Pd5Te3 [P-43m] | r2SCAN+rVV10 | net magnetization 0.00 μB/atom